Q: What does r2SCAN give for the Nb interstitial (Nb_{i}) in Ta5N6 [P6_3/mcm, No. 193]?
A: The Bader charge of Nb is 1.54 e, the magnetic moment of Nb is 0 μB, the relaxation volume is 8.6 Å³, the shortest Nb-N distance is 2.17 Å and the shortest Nb-Ta distance is 2.73 Å.

Task: estimate the r2SCAN result for a Nb dopant on a Zr site (Nb_{Zr}) in ZrN [Fm-3m, No. 225].
Answer: Bader charge of Nb 1.60 e, magnetic moment of Nb 0 μB, relaxation volume -2.7 Å³ and shortest Nb-N distance 2.30 Å

Q: What does r2SCAN give for the N interstitial paired with a Nb dopant on a Hf site (N_{i}–Nb_{Hf}) in monoclinic HfO2 [P2_1/c, No. 14] (charge 0, on the O site with 3 Hf at 2.04 to 2.14 Å, atom: Nb with 7 O at 1.98 to 2.31 Å and 1 N at 2.02 Å, part of the defect)?
A: The Bader charge of Nb (ground state) is 2.73 e.

Task: estimate the r2SCAN result for migration of the Nb interstitial in Mo2C [Pbcn, No. 60] (cell edges ordered a < c < b).
Answer: Bader charge of Nb (in the lowest state) 1.35 e, magnetic moment of Nb (in the lowest state) 0 μB, relaxation volume (in the lowest state) 18.6 Å³ and shortest Nb-C distance (in the lowest state) 2.12 Å